Simulation summary

Th2S2SeH2 (No. 166)
functional: rVV10
C33: 47.73 GPa
C44: 11.92 GPa
Poisson's ratio from the Hill-averaged bulk and shear moduli: 0.272

ordered WSe1.25Te0.75 (No. 156)
functional: rev-vdW-DF2
C33: 49.78 GPa
C44: 17.75 GPa
Poisson's ratio from the Hill-averaged bulk and shear moduli: 0.195

TaTi2NaO6 (No. 148)
functional: DFT (PBEsol)
C33: 217.2 GPa
C44: 44.19 GPa
Poisson's ratio from the Hill-averaged bulk and shear moduli: 0.296
longitudinal sound speed in the polycrystalline material: 5.972 km/s
vt (polycrystal): 3.216 km/s
Debye characteristic temperature from elastic data: 470.1 K

Cs4La4SeS3Te4 (No. 160)
functional: DFT (PBEsol)
C33: 54.09 GPa
C44: 18.37 GPa
highest Γ-point phonon frequency of the simulation cell: 206.3 1/cm
alloy formation enthalpy from the R3m parent compounds LaCsSeTe and LaCsSTe: 1.180 meV/atom
Poisson's ratio from the Hill-averaged bulk and shear moduli: 0.271
longitudinal sound speed in the polycrystalline material: 3.309 km/s

ordered Cd0.2Hg0.8Te (No. 82)
functional: PBEsol+D3
C33: 59.18 GPa
C44: 18.01 GPa
Poisson's ratio from the Hill-averaged bulk and shear moduli: 0.389

SnPd5Te2 (No. 139)
functional: rVV10
C33: 64.97 GPa
C44: 34.53 GPa
Poisson's ratio from the Hill-averaged bulk and shear moduli: 0.257

Ni2TiSi2 (No. 139)
functional: HSE12
C33: 319.0 GPa
C44: 77.61 GPa
Poisson's ratio from the Hill-averaged bulk and shear moduli: 0.355

Ni3Mg (No. 115)
functional: DFT (PBEsol)
C33: 234.1 GPa
C44: 91.00 GPa
Poisson's ratio from the Hill-averaged bulk and shear moduli: 0.286